{"formula": "Cu (copper)", "sg": "#225", "case": "substitutional-interstitial V-N pair (V on the Cu site), 108-site supercell, pair separation 1.76 Å, 4 common host neighbors, N coordinated by 5 Cu", "xc": "r2SCAN meta-GGA", "shortest N-Cu interatomic distance [Å]": 1.95}